{"compound": "the gas-phase dissociation GeMeCl2⁻ → GeMeCl⁻ + Cl", "method": "ωB97M-V//ωB97X-D3(BJ)", "remark": "not checked against measurements", "ΔE_diss(0 K) [eV]": 4.52}